DFT results

formula & method & remark & adsorption energy from the free atom (negative if bound) [eV] \\
\hline
a single Mo adatom on Cu(111) with a quarter monolayer of N & RPBE & the same calculation in r2SCAN+rVV10 missed its lab check on metal adatoms; the adatom is metastable, as it's lower once it enters or rearranges the surface; the added element's arrangement is assumed & -7.833 \\